Calculations on the Ca2 Cd1 Sb2 (100) surface (Cmc21, #36) (9.2 Å film) with r2SCAN meta-GGA yield an electron affinity of 3.2 eV. Calculations on the Br2 Ca1 H2 O2 Pb1 (010) surface (Cm, #8) (9.7 Å film) with r²SCAN+rVV10 yield an electron affinity of 2.5 eV.